Simulation summary

formula, symmetry, system, method, result, experiment
(110)-oriented Ga6 Se1 Te5 surface, Cmc21, -, r2SCAN+rVV10, surface energy 0.7 J/m², -
Sc2Hf2GeSi2Se, Cmcm, -, r2SCAN meta-GGA, volume 18 Å³ per atom, -
(110)-oriented Ca1 O6 P2 surface, C2/c, -, "DD-RSH-CAM, as a correction to r2SCAN+rVV10", ionisation energy by DD-RSH-CAM 10.00 eV; electron affinity by DD-RSH-CAM -0.62 eV, -
K2 O4 Ti1, C2/c, -, HSE06 hybrid DFT, calculated least direct gap 5.09 eV, -
(101)-oriented Al1 As2 Cs2 Li1 surface, Pmmn, -, r2SCAN+rVV10, surface energy 0.3 J/m², -
Ac1 Al1 N2, Pmmn, -, r2SCAN meta-GGA, shear modulus 71 GPa; Young's modulus 185 GPa, -
Al2 Cd1 Te4, Pc, -, r2SCAN+rVV10, energy of formation -0.6 eV per atom, -
As2 Se1 Te2, R-3m, -, HSE06 hybrid DFT, calculated band gap 0.8 eV, "As2 Se1 Te2 (amorphous): optical gap 0.83 eV (298 K, glass; edge at 15% transmission, 0.178 cm thick (absorption about 8 cm-1), optical transmission)"
LaZnSbO, P4/nmm, -, r2SCAN+rVV10, energy of formation -2.0 eV per atom, -
Ba5 O6 Y1, C2/m, -, r2SCAN+rVV10, density 6.25 g/cm³; energy above competing phases 20 meV/atom; cohesive energy 5.65 eV/atom; states at Fermi level 0.16 per eV per atom, -
Cu2Al2TeS3, C2, -, HSE06 hybrid DFT, calculated band gap 2.4 eV, -
Rh1 Sb1 Zr1, Pnma, compare: structure, DFT (PBEsol), volume in PBEsol 18.65 Å³ per atom; formation energy in PBEsol -0.868 eV per atom, -